Compound, Space group, System, Theory, Remark, Result
Fe4Sr2Ba2O11, "Cmmm, #65", at 600 kelvin, r²SCAN+U, "metallic, and in good metals electrons carry most of the heat; the lattice part leaves out scattering by electrons, so may be too high", lattice thermal conductivity 2.2 W/(m K); isotopically pure lattice thermal conductivity 2.2 W/(m K); lattice thermal conductivity in 100 nm grains 1.9 W/(m K); lattice thermal diffusivity 0.70 mm²/s; isochoric heat capacity 3.10 MJ/(m³ K); heat capacity weighted anharmonic linewidth percent of frequency 7.3
Sr5As3O12F apatite, -, -, r²SCAN, -, isochoric specific heat at 298 K 0.467 J/(g K)
α-TeO2, P41212, -, r²SCAN, -, mean phonon frequency (Te) 177 cm-1; mean phonon frequency (O) 393 cm-1
Ca5Ta4O15, P-3c1, at 600 K, r²SCAN, -, lattice thermal conductivity within one 100 nm grain (a) 2.1 W/(m K); lattice thermal conductivity within one 100 nm grain (b) 2.1 W/(m K); lattice thermal conductivity within one 100 nm grain (c) 1.7 W/(m K)
perovskite FeErO3, -, at 300 kelvin, r²SCAN+U, -, lattice thermal conductivity 5.2 W/(m K); isotopically pure lattice thermal conductivity 5.2 W/(m K); lattice thermal conductivity in 100 nm grains 3.5 W/(m K); lattice thermal diffusivity 1.8 mm²/s; isochoric heat capacity 2.97 MJ/(m³ K); heat capacity weighted anharmonic linewidth percent of frequency 2.5
hexagonal TiB2, -, B 1s level, HSE, -, binding energy from the Fermi level 187.79 eV
Cs2Sr2C3O9, "I2_13, #199", -, r²SCAN, -, highest phonon frequency 1506 cm-1; highest longitudinal phonon frequency at gamma 1496 cm-1; mean phonon frequency 474 cm-1; Debye temperature of the mean phonon frequency 910 K; widest phonon gap 428 cm-1; zero point energy 88.2 meV/atom
CuLaBaS3, "Pnma, #62", free carriers (electrons), r²SCAN + SOC, -, Seebeck coefficient at 300 K (doping 1e+18 per cm³) -496 μV/K; Seebeck coefficient at 300 K (doping 1e+19 per cm³) -299 μV/K; Seebeck coefficient at 300 K (doping 1e+20 per cm³) -120 μV/K; Seebeck coefficient at 300 K (doping 1e+21 per cm³) -22 μV/K
CdHgTe2, "R3m, #160", holes, r²SCAN + SOC, "The undoped crystal's own electrons and holes change the coefficient by 10 μV/K or more up to 10¹⁹ per cm³ at 300 K, up to 10¹⁹ at 600 K and up to 10²⁰ at 900 K, and the second set's often at heavier doping and lower temperature too. Those values, of which some even have their sign reversed, hang on the gap, and on giving electrons and holes the same relaxation time. r2SCAN can close a real gap. HSE06 gives these bands a gap of 0.32 eV", Seebeck coefficient at 300 K (doping 1e+18 per cm³) -8 μV/K; Seebeck coefficient at 300 K (doping 1e+19 per cm³) 204 μV/K; Seebeck coefficient at 300 K (doping 1e+20 per cm³) 95 μV/K; Seebeck coefficient at 300 K (doping 1e+21 per cm³) 27 μV/K
monoclinic Ga2S3, "Cc, #9", at 600 kelvin, r²SCAN, -, lattice thermal conductivity 3.6 W/(m K); isotopically pure lattice thermal conductivity 3.6 W/(m K); lattice thermal conductivity in 100 nm grains 2.3 W/(m K); lattice thermal diffusivity 2.0 mm²/s; isochoric heat capacity 1.83 MJ/(m³ K); heat capacity weighted anharmonic linewidth percent of frequency 2.6
BiOS, "I4/mmm, #139", -, r²SCAN+rVV10, without LO-TO splitting, top optical phonon 520 cm⁻¹
Cd2OTe, "I-42d, #122", holes, r²SCAN + SOC, "The undoped crystal's own electrons and holes change the coefficient by 10 μV/K or more up to 10²⁰ per cm³ at 300 K, up to 10²⁰ at 600 K and up to 10²¹ at 900 K, and the second set's often at heavier doping and lower temperature too. Those values, of which some even have their sign reversed, hang on the gap, and on giving electrons and holes the same relaxation time. r2SCAN usually makes a gap too narrow. HSE06 gives these bands a gap of 0.41 eV", Seebeck coefficient at 600 K (doping 1e+18 per cm³) -66 μV/K; Seebeck coefficient at 600 K (doping 1e+19 per cm³) -40 μV/K; Seebeck coefficient at 600 K (doping 1e+20 per cm³) 191 μV/K; Seebeck coefficient at 600 K (doping 1e+21 per cm³) 151 μV/K
4H-ZnSe, P63mc, -, r²SCAN + SOC, -, undoped Seebeck coefficient (900 K) -748 μV/K
Ga2PtLi, "Fm-3m, #225", -, PBEsol + SOC, -, phonon energy below which half of the resistivity at 77 K lies 8.1 meV
HfRu2Si, "Fm-3m, #225", -, r²SCAN + SOC, "The undoped crystal's own electrons and holes change the coefficient by 10 μV/K or more up to 10¹⁹ per cm³ at 600 K and up to 10¹⁹ at 900 K, and the second set's often at heavier doping and lower temperature too. Those values hang on the gap, and on giving electrons and holes the same relaxation time. HSE06 gives these bands a gap of 0.80 eV", undoped Seebeck coefficient with scattering by density of states (300 K) 463 μV/K; undoped Seebeck coefficient with scattering by density of states (600 K) 236 μV/K; undoped Seebeck coefficient with scattering by density of states (900 K) 173 μV/K
CuBi5S8, "C2, #5", at 300 kelvin, r²SCAN, -, lattice thermal conductivity 1.2 W/(m K); isotopically pure lattice thermal conductivity 1.2 W/(m K); lattice thermal conductivity in 100 nm grains 0.98 W/(m K); lattice thermal diffusivity 0.76 mm²/s; isochoric heat capacity 1.58 MJ/(m³ K); heat capacity weighted anharmonic linewidth percent of frequency 6.6
GaNb3P6O24, "R3, #146", -, r²SCAN, -, isochoric specific heat at 298 K 0.591 J/(g K)
GdTlTe2, "R-3m, #166", at 300 kelvin, r²SCAN+rVV10, -, frequency below which heat is carried (50%) 28 cm-1; frequency below which heat is carried (90%) 95 cm-1
MnMgO4, "C222_1, #20", -, r²SCAN+U, -, energy of formation -1.74 eV per atom
IrCa6Sr2, "Fm-3m, #225", -, r²SCAN, -, highest phonon energy 26 meV
CdHgS2, "Pna2_1, #33", -, r²SCAN+rVV10, -, energy of formation -0.49 eV per atom
Bi4CaS7, "Cm, #8", holes, r²SCAN + SOC, "The undoped crystal's own electrons and holes change the coefficient by 10 μV/K or more up to 10¹⁹ per cm³ at 900 K, and the second set's often at heavier doping and lower temperature too. Those values, of which some even have their sign reversed, hang on the gap, and on giving electrons and holes the same relaxation time. r2SCAN usually makes a gap too narrow. HSE06 gives these bands a gap of 1.00 eV", "highest power factor over relaxation time (with a coefficient of at least 100 microvolt per K, 300 K) 11 ×10¹⁰ W/(m K² s)"
HgMgS2, "Pmc2_1, #26", -, r²SCAN, without LO-TO splitting, top optical phonon 347 cm⁻¹
AgAlGeSe4, I-4, -, r²SCAN, -, powder d 33.1 pm/V; largest d with pump and harmonic polarised alike 45.2 pm/V; Miller ratio 0.188 pm/V